{"formula": "clean NiAl(110)", "case": "W atom (bonded to 6 Cl, and to 2 Ni and 2 Al of the surface) of intact adsorbed WCl6, coverage 1.08 per nm²", "xc": "RPBE ΔSCF on r2SCAN+rVV10 geometries", "remark": "not checked against measurements; partly dissociated, with a bond stretched by over 18%; may be in another magnetic state; at best metastable, as a reacted form is lower; less sure for a transition metal in a compound", "shift in W 4f7/2 core ionisation energy (binding energy plus adsorbate-free surface work function) relative to tungsten attached to 6 Cl in WCl6 gas [eV]": -5.47}